Simulation summary

Ag2 Ca1 Sr1, (110) film, ~11 Å thick, outermost Ca replaced by Ba | BEEF-vdW | E_vac − E_F: 2.6 eV
Mg1 Rh1 Zr1(001) surface (space group Pnma), 12.2 Å thin film | PBEsol | E_vac − E_F: 3.5 eV
PdSe (space group P42/mmc), (101) surface, 12.7 Å film | LDA | E_vac − E_F: 5.5 eV
C4 Ta1 Zr4(100) surface (space group I4/m), 14.5 Å thin film | r2SCAN | E_vac − E_F: 3.2 eV